Compound & Space group & System & Functional & Remark & Result \\
\hline
product complex of the gas-phase oxygen transfer IrCp + N2O → IrOCp + N2 & - & triplet multiplicity & PBE0-D3(BJ)//ωB97X-D3(BJ) & not checked against measurements; strong spin-orbit coupling is left out & relative enthalpy at 298 K (vs. separated reactants) -347.3 kJ/mol \\
aqueous hydrolysis of the germanium model compound Ge(GeH₃)(OH)₂-GeH₃ at the Ge-Ge bond & - & microsolvated by 2 additional waters, in pure water, direct adduct-free channel & r2SCAN-D4/SMD//B3LYP-D4 & this method missed its lab check; the change with temperature is unreliable; ωB97M-V's barriers for Ge and SiGe are far above those from measured etch rates & log₁₀(k_TST/s⁻¹) per bond (pure H₂O, 80 °C) -8.2; log₁₀(k_TST/s⁻¹) per bond (pure H₂O, 160 °C) -6.0 \\
otherwise clean GaSb(110) & - & reaction H2(g) + CH3* → H* + CH4(g) (exchange with a surface group; the molecule's H atom bonds to the surface group's C atom, and the rest of the molecule stays on the surface) at a surface Ga atom, a neighbouring Sb bears H, 1.58 nm² cell & r2SCAN+rVV10 & - & zero-point vibrational energy (ZPVE) correction to the barrier height, measured from the adsorbed state 0.01 eV; zero-point energy correction to the transition-state energy relative to the separated reactants 0.05 eV; ΔE_ZPE of adsorption, prior to reaction 0.04 eV; ΔZPE of reaction (separated reactants → separated products) 0.15 eV \\
wurtzite GaN & P63mc & Ca on Ga's site next to Mn on Ga's site, net spin 3 μB at charge 0 and 4 μB at charge -1 & HISS & such values missed their lab check & vertical emission energy for radiative electron capture at charge state 0 1.93 eV; E_opt (vertical), electron photoionization to the conduction band from charge -1 3.36 eV; vertical transition energy for radiative hole capture, initial charge state -1 0.70 eV; E_opt (vertical), hole photoionization to the valence band from charge 0 2.12 eV \\
thermal ALD of Pt on Pt(111) from Pt(acac)2, then O2, then NH3 & - & doses: 10 Pa for 2 s then 100 Pa for 10 s then 100 Pa for 10 s, with 5 s purges, acac: acetylacetonate & a mean-field microkinetic model on rev-vdW-DF2 (worse than guessing on published processes) & this model missed its lab check; the model has no sink for the precursor's carbon, so any that stays limits growth; self-limited growth, with solid C favoured & net GPC (Pt, 200 °C) 1.2 atoms/nm² \\
bare Rh(111) slab & - & Ga atom (in a molecule with no bond to the surface; bonded to 3 C) of intact adsorbed GaEt3, adsorbed at a surface density of 1.01 × 10¹⁴ per cm² & RPBE ΔSCF on r2SCAN+rVV10 geometries & its lab check passed, but had no case like this; its calibration, in a metal, may not carry over; at best metastable, as a reacted form is lower; a charge-transfer final state, so the main line may lie higher & E_B(Ga 2p3/2) (E_F = 0, calibrated to one experimental line) 1117.01 eV \\
amorphous In-Ga-Zn oxide (In:Ga:Zn = 1:3:2) & - & O atom (bonded to 1 In and 2 Ga; 2.53 Å from the defect) at an O vacancy (charge +2; the missing O was bonded to 1 In, 2 Ga and 1 Zn; nearest metals In at 2.0 Å, Ga at 2.3 Å, Zn at 2.4 Å, Ga at 2.4 Å and In at 2.7 Å) & LAK on r2SCAN geometries & such values missed their lab check; a learned potential made the glass; includes a lasting rearrangement of the glass & ¹⁷O quadrupole coupling constant (C_Q) 3.88 MHz \\
Cl on O's site in amorphous In-Ga-Zn oxide (In:Ga:Zn = 1:4:1) & - & at an O site originally bonded to Ga at 1.85 Å, Ga at 1.90 Å, Ga at 2.13 Å, Zn at 2.20 Å & HSE06 & a learned potential made the glass; not checked against measurements; one site in one model & Fermi level, counted upwards from the conduction band minimum, at which the ion takes two electrons and parts into a neutral O vacancy and a distant ion (charge +1) 0.04 eV \\